| formula | symmetry | method | remark | shear sound speed (polycrystalline) [km/s] | elastic-constant Debye temperature T_D [K] |
|---|---|---|---|---|---|
| Ag3AuTa6 | #38 | EAM (force field) | doubtful: it relaxed to a cell whose proportions differ from the given one's by over 8% | 1.770 | 225.2 |
| SrCa4O5 | C2/m | GGA-PBEsol | - | 4.383 | 596.5 |